Computed values

Q: What does r²SCAN give for Hf at the Σ3 (112)[1-10] symmetric tilt grain boundary in bcc Mo (substituting on the most open Mo site, one solute atom per 0.73 nm²) (remark: this method missed its lab check)?
A: The E_seg relative to a substitutional site in bulk Mo (negative if bound) is -0.04 eV.